{"compound": "PuRb2O2Cl4", "space_group": "C2/m", "method": "r²SCAN+U", "calculated smallest valence-to-conduction band separation at the same k-point [eV]": 1.84, "calculated fundamental gap including spin–orbit effects [eV]": 1.71}
{"compound": "vanadium monoselenide", "space_group": "P6_3/mmc", "method": "DFT-HSE06", "calculated smallest valence-to-conduction band separation at the same k-point [eV]": 2.97}